Computed values

Calculations on Ba5Au(PO4)3 (P63/m) (temperature: 300) with hybrid DFT (HSE06) yield a c-axis lattice thermal conductivity at 300 K from the Boltzmann transport equation with HSE06 of 0.71 W/(m·K).
With hybrid DFT (HSE06), we obtain for Mg2SnS4 (Cmmm) a theoretical band gap of 2.18 eV. In the lab, Mg2SnS4 (orthorhombic, Pnma) shows a band gap of 2.05 eV (approximate).
With DFT-PBEsol, we obtain for Zr4C3 (C2/m) a shear modulus μ of 129 GPa and a Young's modulus E of 313 GPa.
With Boltzmann equation in PET-MAD, on a structure that the potential relaxed and DFT didn't, we obtain for KZnInTe3 (P41212) (temperature: 300) a MLIP-BTE fraction of phonon thermal conductivity arising from intermode tunneling at 300 K of 20.93 %, a relative contribution of four-phonon processes to the scattering of heat-carrying modes at 300 K, from the Boltzmann transport equation with a machine-learned potential of 11.0 %, a phonon mean free path at 50% cumulative lattice thermal conductivity at 300 K (BTE, machine-learning potential) of 12.2 nm, a κ_L along a at 300 K (MLIP, BTE) of 0.45 W/(m·K), a phononic thermal conductivity κ_ph parallel to the crystallographic b axis at 300 K from the BTE with a machine learning potential (MLP) of 0.45 W/(m·K) and a MLIP-based BTE lattice thermal conductivity along c at 300 K of 1.18 W/(m·K).
With DFT (r2SCAN), we obtain for BaBi3O4SeI (Pm) a magnetic moment per atom of 0.00 Bohr magnetons per atom.
Calculations on NaYMg2S4 (P-3m1) with hybrid DFT (HSE06) yield a theoretical E_g (direct) of 4.11 eV.
With DFT (r2SCAN), we obtain for Ba4LaO4 (I4/m) a volume per atom of 23.3 A^3/atom.
Calculations on Rh3Sn2Bi (P-62m) with DFT-PBEsol yield a resistivity of a square wire of width 8 nm at 300 K of 11.4 μΩ-cm.
With r2SCAN+rVV10, we obtain for MgGa2Te4 (I-4) a formation energy per atom of -0.57 eV per atom.
Calculations on ordered In2Te3.5Se1.5 (Pm) with r2SCAN+rVV10 yield a density of 5.90 g cm⁻³, a decomposition energy (negative if stable) of 23 meV atom⁻¹ and a cohesive energy of the solid of 2.96 eV per atom.
With DFT (r2SCAN), we obtain for TlAuGeTe3 (P4/mcc) a shear modulus μ of 8 GPa and a Young's modulus E of 20 GPa.
Calculations on CaGeN2 (I-42d) with DFT (r2SCAN) yield a shear modulus μ of 55 GPa and a Young's modulus E of 144 GPa.
With r2SCAN+U, we obtain for calcite-type vanadium(III) borate a shear modulus μ of 96 GPa and a Young's modulus E of 250 GPa.
With hybrid DFT (HSE06), we obtain for LaAcTc2O10 (P-4m2) a theoretical band gap of 2.94 eV.
With phonons at Γ and the response to a field (r2SCAN), we obtain for Ag2CuTaTe4 (P-42m) (temperature: 600, bands: hse06, carriers: holes, doping: 19) a static relative permittivity supplied to AMSET of 7.5 and an effective polar-optical-phonon (POP) energy of 13 meV.
With hybrid DFT (HSE06), we obtain for α-magnesium dihydride a theoretical band gap of 4.85 eV.
Calculations on the (101) surface plane of PdPt7S8 (P-4) with DFT (r2SCAN) yield a specific surface energy of 1.10 J m⁻².
Calculations on Li3B5O8(OH)2 (P41212) with DFT (r2SCAN) yield a magnetic moment per atom of 0.00 Bohr magnetons per atom.
With DFT (r2SCAN), we obtain for Y2BiO (P4/nmm) a density of 7.48 g cm⁻³, a decomposition energy (negative if stable) of 54 meV atom⁻¹, a cohesive energy of the solid of 5.47 eV per atom and an electronic density of states at the Fermi level N(E_F) of 0.41 per eV per atom.
Calculations on MgPt (P4/mmm) with DFT-PBEsol yield a volume per atom of 15.3 A^3/atom.
With Boltzmann equation in PET-OMat, on a structure that the potential relaxed and DFT didn't, we obtain for LiMnF3 (C2/m) (temperature: 300) a MLIP-BTE fraction of phonon thermal conductivity arising from intermode tunneling at 300 K of 9.92 %, a relative contribution of four-phonon processes to the scattering of heat-carrying modes at 300 K, from the Boltzmann transport equation with a machine-learned potential of 11.3 %, a phonon mean free path at 50% cumulative lattice thermal conductivity at 300 K (BTE, machine-learning potential) of 13.3 nm, a κ_L along a at 300 K (MLIP, BTE) of 2.88 W/(m·K), a phononic thermal conductivity κ_ph parallel to the crystallographic b axis at 300 K from the BTE with a machine learning potential (MLP) of 6.00 W/(m·K) and a MLIP-based BTE lattice thermal conductivity along c at 300 K of 3.24 W/(m·K).
With G0W0 from r2SCAN, we obtain for MgB2N2 (R-3m) a theoretical lowest direct energy gap at the G0W0 level including spin–orbit interaction of 6.19 eV and a theoretical minimum direct gap minus fundamental gap from G0W0 with spin-orbit coupling of 2.51 eV.
With r2SCAN+rVV10, we obtain for the (001) surface of TiGeTe (P4/nmm) a work function of 4.94 eV.
Calculations on Ti5Ge3O16 (P-4m2) with r2SCAN+U yield a shear modulus μ of 65.5 GPa and a Young's modulus E of 177 GPa.
Calculations on Ba5Nb4O15 (P-3m1) with r2SCAN with the gap of HSE06, with independent particles yield a k_film(193 nm) of 1.24 and a 193 nm refractive index (RI) of the film of 2.68.
With Meep, on r2SCAN, we obtain for AcI2 (I4/mmm) a WGP ER (λ = 193 nm) of 30.4 dB and a wire-grid polarizer transmittance at 193 nm of 26 %.
With r2SCAN+rVV10, we obtain for (O2)SbF6 (C2/m) a volume per atom of 15.2 A^3/atom.
With DFT (r2SCAN), we obtain for the (110) surface plane of AlTi3Mo2N3 (P4/mmm) a work function of 3.45 eV.
With r2SCAN+rVV10, quasi-harmonic to first order, we obtain for Tl5VO5 (P1) a direction-averaged linear expansion coefficient α_L(300 K) computed with the r2SCAN functional of 23.1 ppm/°C, a r2SCAN Grüneisen parameter γ at 300 K of 1.01 and an isochoric temperature derivative of pressure at 300 K from r2SCAN of 1.78 MPa/K.
Calculations on ScV4C4H (I4/m) with DFT (r2SCAN) yield a density of 5.20 g cm⁻³, a decomposition energy (negative if stable) of 35 meV atom⁻¹, a cohesive energy of the solid of 6.19 eV per atom and an electronic density of states at the Fermi level N(E_F) of 0.40 per eV per atom.
With r2SCANh, we obtain for FeV2O6 (C2/c) a magnetic moment per atom of 0.00 Bohr magnetons per atom.
With DFT (r2SCAN), we obtain for LuPd3Se4 (Pm-3n) a magnetic moment per atom of 0.00 Bohr magnetons per atom.